Relaxed structures from a DFT study of Be on Ga's site at the Sb core of the 90° Shockley partial in GaSb (F-43m)

They can include metastable forms and reference structures, such as a clean host or a free molecule. Learned potentials proposed many of the starting structures, and made any amorphous part.

The defect in the dipole's cell (BeGa287Sb288, charge -1), relaxed in r2SCAN:
576
Lattice="21.2393 -21.3152 0.0118 23.7565 21.3152 -0.032 0 0 17.3492" pbc="T T T"
Sb 22.121 -18.2 0.015
Ga 24.593 -17.289 0.016
Sb 16.982 -14.632 0.013
Sb 24.478 -14.633 0.025
Ga 19.495 -13.74 0.023
Ga 26.948 -13.715 0.003
Sb 11.894 -11.094 0.024
Sb 19.456 -11.08 0.022
Sb 26.897 -11.075 0.016
Ga 14.426 -10.196 0.004
Sb 21.981 -7.559 0.019
Sb 29.419 -7.568 -0.002
Ga 16.998 -6.656 0.011
Ga 24.486 -6.669 0.013
Ga 31.909 -6.707 0.017
Ga 9.307 -6.619 0.018
Sb 31.961 -4.055 0.016
Sb 9.214 -3.955 0.018
Sb 17.111 -3.993 -0.004
Sb 24.607 -4.004 0.005
Ga 4.148 -3.097 0.018
Ga 19.665 -3.126 0.011
Ga 27.114 -3.103 -0.005
Sb 20.014 -0.473 0.005
Ga 1.229 0.458 0.035
Sb 22.853 3.1 -0.003
Sb 38.353 3.067 0.006
Sb 15.516 3.231 -0.002
Ga 25.376 4.009 -0.003
Ga 40.851 4.025 -0.008
Ga 17.995 4.051 0
Sb 33.1 6.606 0.024
Sb 18.064 6.685 0.004
Sb 25.498 6.667 -0.002
Ga 28.021 7.549 0.002
Ga 35.633 7.526 -0.004
Ga 20.548 7.564 -0.003
Sb 13.12 10.18 -0.018
Sb 20.572 10.211 0.001
Sb 28.063 10.213 -0.001
Ga 15.604 11.043 0.024
Ga 23.058 11.11 -0.008
Ga 30.582 11.1 0.012
Sb 23.022 13.766 -0.01
Sb 30.557 13.77 -0.004
Ga 18.05 14.574 -0.015
Ga 25.514 14.66 -0.012
Sb 25.408 17.317 -0.019
Ga 20.4 18.187 -0.016
Ga 21.982 -10.226 0.063
Sb 3.77 -0.443 0.099
Ga 8.601 0.432 0.078
Ga 33.073 3.912 0.071
Sb 15.58 13.681 0.067
Ga 34.461 -3.263 0.189
Ga 14.951 0.67 0.341
Sb 34.983 -0.683 0.695
Ga 12.661 0.66 1.338
Sb 37.621 -0.653 1.92
Sb 13.233 -3.863 2.002
Sb 11.877 3.151 2.022
Sb 30.619 -11.1 2.145
Ga 13.183 -6.552 2.096
Ga 15.866 -3.052 2.144
Sb 31.1 -0.5 2.122
Ga 26.276 0.456 2.094
Ga 42.513 0.48 2.14
Ga 7.029 4.059 2.121
Ga 14.287 4.144 2.132
Ga 9.41 7.588 2.096
Ga 24.12 18.2 2.148
Sb 18.394 -18.184 2.18
Ga 20.883 -17.275 2.183
Sb 20.762 -14.626 2.188
Sb 28.183 -14.619 2.155
Ga 15.667 -13.788 2.185
Ga 23.242 -13.686 2.182
Sb 15.681 -11.102 2.18
Ga 33.118 -10.291 2.159
Ga 10.629 -10.162 2.194
Ga 18.223 -10.226 2.23
Ga 25.626 -10.223 2.18
Sb 33.109 -7.664 2.165
Sb 25.705 -7.565 2.18
Sb 10.639 -7.464 2.18
Sb 18.23 -7.547 2.19
Ga 20.774 -6.695 2.228
Ga 28.192 -6.682 2.163
Sb 5.456 -3.965 2.195
Sb 20.872 -4.023 2.192
Sb 28.297 -4.024 2.163
Ga 38.001 -3.268 2.168
Ga 30.789 -3.159 2.187
Ga 23.39 -3.104 2.173
Ga 7.965 -3.018 2.231
Sb 23.728 -0.452 2.152
Sb 16.415 -0.435 2.243
Ga 18.907 0.441 2.203
Sb 4.592 3.107 2.171
Sb 19.148 3.098 2.172
Sb 26.634 3.104 2.152
Ga 36.938 3.865 2.168
Ga 21.643 3.999 2.169
Ga 29.204 3.967 2.161
Sb 29.295 6.643 2.162
Sb 36.891 6.573 2.157
Sb 21.761 6.655 2.166
Sb 14.35 6.755 2.168
Ga 31.841 7.507 2.206
Ga 16.844 7.558 2.174
Ga 24.259 7.563 2.166
Sb 16.851 10.191 2.188
Sb 24.302 10.223 2.165
Sb 31.871 10.202 2.179
Ga 19.327 11.087 2.17
Ga 26.808 11.118 2.165
Sb 19.288 13.734 2.169
Sb 26.787 13.781 2.16
Ga 21.761 14.638 2.16
Ga 29.296 14.686 2.167
Sb 21.651 17.291 2.15
Sb 23.774 20.858 2.159
Sb 23.119 -11.043 2.312
Ga 35.583 -6.817 2.276
Ga 5.082 0.465 2.25
Sb 34.289 3.01 2.293
Sb 35.558 -4.186 2.376
Sb 7.674 -0.355 2.415
Ga 33.545 0.445 2.611
Sb 12.671 -0.381 3.87
Ga 12.085 -2.977 4.226
Sb 41.228 -0.46 4.245
Ga 29.865 0.443 4.242
Ga 38.655 0.46 4.202
Ga 10.671 4.106 4.22
Sb 10.652 6.734 4.249
Sb 22.13 -18.196 4.349
Sb 16.994 -14.631 4.342
Sb 24.468 -14.641 4.343
Ga 26.946 -13.759 4.336
Ga 19.498 -13.694 4.343
Sb 26.89 -11.115 4.335
Sb 19.612 -11.042 4.341
Ga 29.372 -10.258 4.319
Ga 14.407 -10.163 4.33
Be 21.957 -10.217 4.338
Sb 21.99 -7.732 4.338
Sb 29.375 -7.624 4.329
Sb 14.421 -7.467 4.303
Ga 31.873 -6.854 4.333
Ga 24.431 -6.695 4.335
Sb 31.877 -4.236 4.33
Sb 24.598 -4.031 4.331
Ga 19.63 -3.096 4.348
Ga 27.097 -3.123 4.327
Sb 27.378 -0.464 4.303
Ga 1.248 0.468 4.328
Sb 15.436 3.097 4.276
Sb 22.867 3.102 4.333
Sb 38.328 3.105 4.32
Sb 8.204 3.228 4.323
Ga 17.922 3.98 4.334
Ga 25.392 4.006 4.324
Ga 40.854 4.024 4.307
Sb 18.034 6.635 4.34
Sb 25.514 6.671 4.327
Ga 20.521 7.531 4.333
Ga 35.632 7.509 4.336
Ga 13.124 7.597 4.335
Ga 28.037 7.563 4.326
Sb 13.114 10.22 4.34
Sb 20.558 10.184 4.333
Sb 28.088 10.237 4.327
Ga 23.043 11.094 4.334
Ga 30.613 11.146 4.337
Sb 23.01 13.751 4.33
Sb 30.622 13.835 4.328
Ga 18.05 14.597 4.347
Ga 25.5 14.645 4.326
Sb 25.385 17.301 4.318
Ga 20.408 18.204 4.314
Ga 24.603 -17.285 4.351
Sb 11.889 -11.105 4.354
Ga 16.975 -6.62 4.353
Ga 9.392 -6.498 4.358
Sb 39.215 -4.07 4.362
Sb 17.053 -3.944 4.363
Sb 9.415 -3.787 4.359
Ga 4.114 -3.111 4.351
Sb 3.756 -0.453 4.352
Sb 19.992 -0.447 4.422
Ga 15.156 0.424 4.391
Ga 22.54 0.45 4.359
Sb 30.432 3.061 4.357
Sb 33.093 6.594 4.406
Ga 15.614 11.029 4.366
Sb 15.6 13.657 4.407
Ga 34.286 -3.29 4.542
Ga 33.054 3.898 4.467
Ga 8.789 0.662 4.689
Sb 33.799 -0.695 5.066
Ga 11.072 0.649 5.692
Sb 31.147 -0.673 6.261
Sb 23.109 -11.054 6.37
Sb 37.665 -0.501 6.433
Ga 42.493 0.464 6.419
Sb 11.818 3.139 6.369
Ga 9.422 7.572 6.438
Sb 18.366 -18.197 6.512
Ga 20.863 -17.289 6.515
Sb 20.749 -14.637 6.506
Sb 28.182 -14.61 6.518
Ga 15.714 -13.736 6.505
Ga 23.232 -13.698 6.505
Sb 15.704 -11.068 6.486
Sb 30.623 -11.105 6.483
Ga 33.109 -10.255 6.52
Ga 10.629 -10.168 6.522
Ga 18.243 -10.215 6.457
Ga 25.616 -10.239 6.492
Sb 25.686 -7.584 6.495
Sb 33.105 -7.628 6.529
Sb 10.639 -7.471 6.522
Sb 18.248 -7.547 6.5
Ga 20.788 -6.694 6.454
Ga 28.174 -6.72 6.499
Ga 13.178 -6.557 6.491
Sb 28.247 -4.074 6.502
Sb 5.429 -4 6.509
Sb 20.886 -4.028 6.493
Sb 13.222 -3.864 6.482
Ga 30.735 -3.275 6.478
Ga 37.959 -3.167 6.509
Ga 23.403 -3.11 6.497
Ga 7.925 -3.046 6.506
Sb 23.753 -0.46 6.514
Ga 26.257 0.474 6.492
Sb 4.593 3.121 6.508
Sb 19.125 3.087 6.507
Sb 26.616 3.119 6.503
Ga 14.303 4.001 6.461
Ga 21.634 3.985 6.498
Ga 29.165 4.005 6.496
Ga 37.043 3.994 6.525
Ga 7.04 4.072 6.519
Sb 21.755 6.647 6.501
Sb 14.328 6.651 6.482
Sb 29.28 6.67 6.505
Sb 36.958 6.661 6.501
Ga 16.813 7.522 6.51
Ga 24.258 7.547 6.497
Ga 31.818 7.546 6.541
Sb 16.839 10.164 6.532
Sb 24.299 10.208 6.499
Sb 31.863 10.228 6.515
Ga 19.322 11.058 6.502
Ga 26.805 11.098 6.497
Sb 19.297 13.704 6.5
Sb 26.775 13.761 6.492
Ga 21.76 14.645 6.496
Ga 29.281 14.656 6.491
Sb 21.655 17.304 6.488
Ga 24.127 18.212 6.487
Sb 23.8 20.873 6.463
Ga 35.591 -6.805 6.58
Sb 35.565 -4.173 6.648
Ga 15.819 -3.011 6.553
Sb 7.334 -0.432 6.613
Ga 18.679 0.444 6.581
Ga 4.855 0.46 6.557
Sb 34.522 3.064 6.636
Sb 16.075 -0.351 6.738
Ga 35.236 0.491 6.944
Sb 11.072 -0.413 8.202
Ga 30.132 0.449 8.543
Ga 21.983 -10.226 8.623
Ga 29.391 -10.214 8.647
Sb 14.454 -7.518 8.637
Ga 11.716 -3.005 8.551
Sb 27.548 -0.46 8.595
Sb 41.385 -0.463 8.625
Ga 38.902 0.439 8.554
Sb 30.471 3.092 8.636
Ga 10.686 4.086 8.557
Sb 10.644 6.712 8.605
Ga 13.129 7.552 8.647
Sb 22.121 -18.2 8.684
Ga 24.593 -17.289 8.679
Sb 16.982 -14.631 8.682
Sb 24.478 -14.633 8.665
Ga 19.495 -13.739 8.677
Ga 26.948 -13.715 8.675
Sb 11.894 -11.094 8.692
Sb 19.456 -11.079 8.671
Sb 26.897 -11.076 8.657
Ga 14.425 -10.196 8.658
Sb 21.981 -7.56 8.668
Sb 29.419 -7.568 8.666
Ga 16.998 -6.656 8.664
Ga 24.486 -6.67 8.667
Ga 31.91 -6.707 8.69
Ga 9.307 -6.619 8.691
Sb 31.961 -4.055 8.689
Sb 39.206 -4.1 8.654
Sb 9.214 -3.955 8.693
Sb 17.111 -3.993 8.667
Sb 24.607 -4.005 8.673
Ga 4.148 -3.097 8.692
Ga 19.665 -3.125 8.665
Ga 27.114 -3.103 8.667
Sb 20.014 -0.473 8.673
Ga 1.228 0.458 8.709
Ga 22.524 0.451 8.656
Sb 8.267 3.109 8.657
Sb 22.853 3.1 8.671
Sb 38.353 3.067 8.679
Sb 15.516 3.231 8.673
Ga 33.073 3.912 8.744
Ga 25.376 4.009 8.67
Ga 40.851 4.026 8.663
Ga 17.995 4.051 8.675
Sb 33.1 6.606 8.698
Sb 18.064 6.685 8.679
Sb 25.498 6.667 8.672
Ga 28.02 7.549 8.677
Ga 35.633 7.526 8.667
Ga 20.548 7.564 8.672
Sb 13.12 10.18 8.656
Sb 20.572 10.211 8.676
Sb 28.063 10.213 8.673
Ga 15.604 11.043 8.699
Ga 23.058 11.11 8.667
Ga 30.582 11.1 8.687
Sb 15.58 13.681 8.741
Sb 23.022 13.766 8.665
Sb 30.557 13.77 8.67
Ga 18.05 14.574 8.659
Ga 25.514 14.66 8.663
Sb 25.408 17.317 8.655
Ga 20.401 18.187 8.658
Sb 3.77 -0.443 8.773
Ga 8.601 0.432 8.752
Ga 34.461 -3.263 8.862
Ga 14.951 0.67 9.014
Sb 34.983 -0.683 9.369
Ga 12.661 0.66 10.013
Sb 37.621 -0.655 10.593
Sb 13.233 -3.863 10.676
Sb 11.877 3.151 10.696
Sb 20.756 -14.635 10.847
Sb 28.186 -14.621 10.825
Ga 23.251 -13.749 10.844
Sb 15.661 -11.105 10.844
Sb 23.195 -11.097 10.827
Sb 30.615 -11.099 10.813
Ga 33.116 -10.291 10.831
Ga 18.191 -10.213 10.845
Ga 25.686 -10.21 10.842
Sb 33.109 -7.664 10.838
Sb 25.71 -7.556 10.84
Ga 20.751 -6.67 10.843
Ga 28.202 -6.679 10.834
Ga 13.183 -6.552 10.767
Sb 28.299 -4.021 10.836
Ga 38.001 -3.27 10.842
Ga 15.866 -3.052 10.814
Ga 23.393 -3.101 10.839
Sb 31.101 -0.499 10.796
Sb 23.728 -0.449 10.825
Ga 26.277 0.458 10.767
Ga 42.512 0.477 10.814
Sb 4.591 3.109 10.838
Sb 19.149 3.096 10.845
Sb 26.635 3.105 10.826
Ga 36.937 3.863 10.841
Ga 21.643 3.998 10.843
Ga 29.205 3.968 10.835
Ga 7.029 4.057 10.794
Ga 14.287 4.144 10.807
Sb 29.296 6.643 10.837
Sb 36.889 6.572 10.83
Sb 21.761 6.655 10.841
Sb 14.349 6.754 10.843
Ga 9.412 7.589 10.769
Ga 16.844 7.557 10.849
Ga 24.259 7.562 10.841
Sb 24.303 10.223 10.84
Ga 19.326 11.087 10.845
Ga 26.808 11.118 10.84
Sb 19.288 13.734 10.844
Sb 26.787 13.781 10.835
Ga 21.761 14.638 10.835
Ga 29.296 14.686 10.842
Sb 21.651 17.291 10.824
Ga 24.12 18.199 10.822
Sb 23.774 20.857 10.833
Sb 18.391 -18.188 10.852
Ga 20.882 -17.285 10.855
Ga 15.666 -13.793 10.851
Ga 10.632 -10.162 10.865
Sb 10.64 -7.464 10.854
Sb 18.218 -7.539 10.859
Sb 5.456 -3.965 10.87
Sb 20.868 -4.004 10.856
Ga 30.792 -3.159 10.861
Ga 7.965 -3.018 10.905
Sb 16.415 -0.435 10.917
Ga 18.908 0.437 10.873
Ga 5.082 0.466 10.923
Ga 31.842 7.507 10.88
Sb 16.851 10.19 10.863
Sb 31.873 10.203 10.852
Ga 35.583 -6.818 10.95
Sb 34.288 3.01 10.966
Sb 35.558 -4.186 11.05
Sb 7.673 -0.355 11.089
Ga 33.546 0.445 11.285
Sb 12.671 -0.382 12.545
Ga 12.086 -2.977 12.9
Sb 41.227 -0.462 12.919
Ga 29.869 0.447 12.916
Ga 38.652 0.454 12.876
Ga 10.671 4.106 12.895
Sb 10.652 6.735 12.923
Sb 22.13 -18.198 13.024
Ga 24.606 -17.298 13.025
Sb 24.479 -14.651 13.017
Sb 16.976 -14.648 13.017
Ga 19.491 -13.76 13.018
Ga 26.958 -13.767 13.01
Sb 11.888 -11.105 13.029
Sb 19.452 -11.1 13.016
Sb 26.901 -11.122 13.009
Ga 29.382 -10.257 12.993
Ga 14.404 -10.161 13.004
Ga 21.965 -10.222 13.014
Sb 21.99 -7.562 13.013
Sb 29.376 -7.624 13.004
Sb 14.417 -7.466 12.977
Ga 31.875 -6.853 13.007
Ga 24.492 -6.666 13.01
Ga 16.968 -6.615 13.027
Ga 9.393 -6.498 13.032
Sb 31.878 -4.235 13.005
Sb 39.215 -4.071 13.036
Sb 24.607 -4.007 13.006
Sb 17.051 -3.941 13.037
Sb 9.416 -3.787 13.034
Ga 4.115 -3.11 13.026
Ga 19.627 -3.094 13.023
Ga 27.11 -3.112 13.002
Sb 3.757 -0.451 13.026
Sb 27.382 -0.456 12.977
Ga 22.54 0.45 13.033
Ga 1.248 0.465 13.003
Sb 15.437 3.096 12.951
Sb 22.868 3.102 13.008
Sb 30.433 3.063 13.032
Sb 38.321 3.098 12.994
Sb 8.203 3.228 12.998
Ga 17.923 3.977 13.009
Ga 25.393 4.006 12.998
Ga 40.847 4.009 12.982
Sb 18.034 6.633 13.015
Sb 25.514 6.671 13.002
Ga 20.522 7.53 13.008
Ga 35.633 7.509 13.01
Ga 13.124 7.597 13.009
Ga 28.038 7.563 13.001
Sb 13.11 10.221 13.014
Sb 20.558 10.183 13.008
Sb 28.09 10.237 13.002
Ga 15.611 11.029 13.04
Ga 23.043 11.094 13.008
Ga 30.615 11.146 13.012
Sb 23.01 13.751 13.004
Sb 30.623 13.836 13.003
Ga 18.05 14.596 13.022
Ga 25.5 14.645 13
Sb 25.386 17.301 12.993
Ga 20.407 18.202 12.988
Sb 19.992 -0.446 13.097
Ga 15.158 0.423 13.066
Ga 33.056 3.899 13.141
Sb 33.094 6.595 13.081
Sb 15.599 13.657 13.081
Ga 34.286 -3.29 13.216
Ga 8.789 0.662 13.364
Sb 33.8 -0.696 13.74
Ga 11.072 0.648 14.366
Sb 31.148 -0.672 14.936
Sb 11.818 3.139 15.044
Sb 37.664 -0.503 15.109
Ga 42.492 0.461 15.095
Ga 14.303 4 15.135
Ga 9.424 7.573 15.114
Sb 23.8 20.873 15.139
Sb 18.363 -18.2 15.189
Ga 20.862 -17.3 15.192
Sb 20.743 -14.646 15.196
Sb 28.184 -14.611 15.197
Ga 23.241 -13.762 15.193
Ga 15.712 -13.741 15.188
Sb 15.684 -11.071 15.171
Sb 23.184 -11.108 15.204
Sb 30.62 -11.105 15.165
Ga 33.107 -10.255 15.197
Ga 10.632 -10.168 15.2
Ga 18.211 -10.202 15.191
Ga 25.675 -10.227 15.18
Sb 25.692 -7.575 15.185
Sb 33.104 -7.628 15.205
Sb 10.639 -7.471 15.198
Sb 18.236 -7.539 15.18
Ga 20.764 -6.669 15.189
Ga 28.183 -6.717 15.176
Ga 13.178 -6.556 15.17
Sb 28.249 -4.071 15.179
Sb 5.429 -4 15.184
Sb 20.881 -4.009 15.178
Sb 13.222 -3.864 15.157
Ga 30.738 -3.274 15.154
Ga 37.959 -3.168 15.185
Ga 23.406 -3.107 15.18
Ga 7.925 -3.046 15.181
Ga 15.819 -3.012 15.232
Sb 23.752 -0.457 15.191
Ga 4.855 0.461 15.234
Ga 26.258 0.476 15.169
Sb 4.592 3.123 15.189
Sb 19.125 3.085 15.182
Sb 26.616 3.12 15.178
Ga 21.635 3.985 15.173
Ga 29.166 4.006 15.171
Ga 37.042 3.992 15.202
Ga 7.041 4.07 15.195
Sb 21.755 6.647 15.176
Sb 14.327 6.651 15.157
Sb 29.281 6.67 15.18
Sb 36.955 6.66 15.177
Ga 16.813 7.521 15.184
Ga 24.258 7.547 15.171
Ga 31.819 7.546 15.217
Sb 16.838 10.164 15.206
Sb 24.3 10.207 15.173
Sb 31.865 10.228 15.191
Ga 19.321 11.057 15.177
Ga 26.805 11.098 15.171
Sb 19.296 13.704 15.174
Sb 26.775 13.761 15.167
Ga 21.76 14.645 15.171
Ga 29.281 14.656 15.165
Sb 21.655 17.303 15.163
Ga 24.127 18.211 15.162
Ga 35.59 -6.805 15.255
Sb 35.564 -4.174 15.324
Sb 7.334 -0.431 15.288
Ga 18.68 0.441 15.259
Sb 34.521 3.064 15.311
Sb 16.075 -0.351 15.414
Ga 35.236 0.49 15.62
Sb 11.072 -0.413 16.876
Ga 11.716 -3.005 17.227
Ga 30.132 0.449 17.219
Ga 38.902 0.439 17.229
Ga 10.685 4.086 17.232
Ga 29.391 -10.214 17.334
Sb 14.454 -7.518 17.316
Sb 39.205 -4.1 17.329
Sb 27.548 -0.46 17.271
Sb 41.385 -0.463 17.302
Ga 22.524 0.451 17.335
Sb 8.267 3.109 17.333
Sb 30.471 3.092 17.311
Sb 10.644 6.713 17.282
Ga 13.129 7.552 17.322
